Computed values

gaseous MgC11H21NO3 in the saturated vapor over solid Mg2(dmamp)2(acac)2, P-1 molecular crystal with 1 formula unit in the primitive unit cell by rev-vdW-DF2 (remark: this method missed its lab check on differences between like compounds; melting and decomposition are ignored; this method overstates metal-organics' vapor pressures, on average over tenfold; this functional's sublimation energies depend on the pseudopotentials) → mole fraction (at the temperature where the vapor pressure is 1 Torr) 7.1e-07
gaseous MgC12H20N2 in the saturated vapor over solid Mg2(C8H11N2)2(tBu)2 (C8H11N2 has SMILES CC(C)N=Cc1ccc[n-]1), P-1 molecular crystal with 1 formula unit in the primitive unit cell by r²SCAN-D4//rev-vdW-DF2 (remark: the same calculation in rev-vdW-DF2 missed its lab check on differences between like compounds; melting and decomposition are ignored; this method overstates metal-organics' vapor pressures, on average over tenfold) → mole fraction (at the temperature where the vapor pressure is 1 Torr) 0.29
gaseous Mg4(OiPr)4(Me)4 in the saturated vapor over solid Mg4(OiPr)4(Me)4, molecular crystal, space group P2/c, 2 formula units per primitive cell by r²SCAN-D4//rev-vdW-DF2 (remark: the same calculation in rev-vdW-DF2 missed its lab check on differences between like compounds; melting and decomposition are ignored; this method overstates metal-organics' vapor pressures, on average over tenfold) → mole fraction (at the temperature where the vapor pressure is 1 Torr) 1
gaseous Ag2(thd)2(PEt3)2 in the saturated vapor over solid Ag2(thd)2(PEt3)2, molecular crystal, space group P-1, 2 formula units per primitive cell by rev-vdW-DF2 (remark: this method missed its lab check on differences between like compounds; melting and decomposition are ignored; this method overstates metal-organics' vapor pressures, on average over tenfold; a very soft mode may overstate the entropy and pressure; this functional's sublimation energies depend on the pseudopotentials) → mole fraction (at the temperature where the vapor pressure is 1 Torr) 7.4e-05